BaPtO3 [P6322] was studied in r²SCAN+D3(BJ), where its computed smallest direct gap equals 2.476 eV.
Within evGW@r²SCAN, RbBrCl₂ [#166] (-1% (0001) biaxial strain) is found to have a computed smallest direct gap of 6.507 eV.
Within GGA-PBEsol, tungsten carbide [#194] is found to have a reflectance at 589 nm of 57.17 %, a refractive index at 589 nm of 3.990, an extinction coefficient at 589 nm of 3.516, a refractive index at 193 nm of 1.972 and an extinction coefficient at 193 nm of 2.089.
Within r²SCAN+D3(BJ), Hf3S3Se2Te [P3m1] is found to have a density of states within about 0.2 eV of the Fermi level of 0.177 states/eV per atom.
TaCo5Al4 [P4/mmm] was studied in r²SCAN, where its volume equals 11.7 Å³/atom.
Within DD-RSH-CAM, KSbI₄ [#12] ((100) biaxial strain, ε_∥ = +1.5%, ε_⊥ = 0) is found to have a computed smallest direct gap of 2.763 eV.
Within SevenNet-l3i5 (machine-learned potential), Ni2AgCu2In [P-6m2] is found to have a formation energy of 0.12 eV/atom.
Within r²SCAN, V₂Pd₃Pt₃ [#69] is found to have a volume of 14.7 Å³/atom.
Within HLE16, pyrochlore bismuth pyrostannate (remark: doubtful) is found to have a hole mass (harmonic mean over directions) of 4.708 m_e.
BaScCuSe3 [Cmcm] (+1.5% uniaxial strain along [100]) was studied in GGA-PBEsol, where its mean electron effective mass equals 0.69 m_e.
Within TM, RuIr2Si2 [P-3m1] is found to have a formation energy of -0.59 eV/atom.
LiZrPdAl [#215] was studied in r²SCAN, where its density of states within about 0.4 eV of the Fermi level equals 0.273 states/eV per atom and its energy relative to the F-43m order equals 145.9 meV/atom.